Computed values

| crystal | system | functional | remark | log D (base 10, D in cm²/s) for the +2 charge state at 100 °C | log D (base 10, D in cm²/s) for the +2 charge state at 200 °C | log D (base 10, D in cm²/s) for the +2 charge state at 300 °C | log D (base 10, D in cm²/s) for the +2 charge state at 400 °C |
|---|---|---|---|---|---|---|---|
| an O vacancy in amorphous InGaZnO4 (cooled at 270 K/ps) | mean over samples | HSE06 (relaxed in HSE06) + transition-state theory with r2SCAN prefactors | a learned potential made the glass; not checked against measurements | -20.6 | -16.4 | -13.8 | -11.9 |